Calculated properties

When the (010) face of K2CaSn2S4 (C2/m) (4.0 Å slab) is calculated with r2SCAN+rVV10, the electron affinity χ is 3.09 eV.
When the (001) surface of SrPO3F (P21/c) (6.9 Å film) is calculated with r²SCAN, the electron affinity χ is 1.42 eV.